Computed values

When loss of O⁺ from gas-phase RhOF2⁺ leaving neutral RhF2 is calculated with ωB97M-V//ωB97X-D3(BJ) (remark: not checked against measurements; a ground state's spin is unsure), the dissociation energy at 0 K is 5.09 eV.